Computed values

a free-standing (001) film of 6 cation layers cut from antipolar orthorhombic (Pbca) Hf0.5Zr0.5O2, indexed on a 10.0 × 5.2 × 5.1 Å cell, Hf and Zr in alternate planes, with 2 × (O replaced by NH) on each face per 53 Å² cell by r2SCAN+rVV10 (remark: not checked against measurements) -> out-of-plane distance between metal-ion layers 1 and 2, numbered from each free surface and averaged over the two 2.475 Å, out-of-plane distance between metal-ion layers 2 and 3, numbered from each free surface and averaged over the two 2.539 Å, out-of-plane distance between metal-ion layers 3 and 4, numbered from each free surface and averaged over the two 2.535 Å